DFT results

Calculations on Na4Al3GaP4H4 (Cm) with GGA-PBEsol yield a hole eff. mass (directional harmonic avg.) of 0.738 m0 and an energy of mixing ΔE_mix (reference states: NaAlPH and NaGaPH, both in space group P63mc) of 0.915 meV per atom.

Calculations on the (010) surface of CdZn3S3Se (Cm) (3.9 Å film) with r²SCAN+SOC (remark: doubtful: it includes the strain energy of another functional's geometry) yield a surface energy per unit area of 0.4 J/m2.

With r²SCAN, we obtain for a Pt atom occupying an In lattice site in InGaZnO₄ (IGZO) (No. 160) (1 in 4) a net spin magnetic moment per cell of 0.906 μB and a highest spin magnetic moment among all atomic sites of 0.538 μB.

With HSE, we obtain for the (1 1 0) surface plane of SrCa₃Ge₂ (No. 26) (8.5 Å film) a computed direct gap Eg,dir of 0.437 eV.

With r²SCAN, we obtain for a neutral missing Ag atom in V₂AgO₆ (No. 2) (36-atom cell) a net spin magnetic moment per cell of 1 μB and a highest spin magnetic moment among all atomic sites of 0.231 μB.

With HSE, we obtain for an Au atom occupying a Mg lattice site (14-fold site) in Mg₃Ag₄Al (No. 139) (3.7% Au) a DOS within ~0.4 eV of EF of 0.195 states/eV per atom.

With r²SCAN, we obtain for neutral H at an interstitial site in Sc₄Ga₂CN (No. 164) (32-atom cell, from the pure elements) an E_form of -0.6 eV.

With DFT-LDA, we obtain for a Ga atom occupying a Zn lattice site in RbZn₂BO₃Br₂ (No. 155) (1 in 8) a net spin magnetic moment per cell of 1 μB and a highest spin magnetic moment among all atomic sites of 0.418 μB.

With HSE, we obtain for Be₂Nb₃ (No. 127) a DOS within ~0.4 eV of EF of 0.762 states/eV per atom.

With DFT-LDA, we obtain for MoCuAl₂ (No. 123) (remark: doubtful: it includes the strain energy of another functional's geometry) a heat of formation of -0.2 eV per atom.

Calculations on ScFeCo₂C (No. 123) with WC yield a DOS within ~0.4 eV of EF of 0.715 states/eV per atom, a spin polarization near the Fermi level of -23.39 % and a highest spin magnetic moment among all atomic sites of 0.508 μB.

With DFT-LDA, we obtain for the (010) surface of Sc3NiCu2 (Cmmm) (13.4 Å film) a DOS within ~0.2 eV of EF of 0.861 states/eV per atom.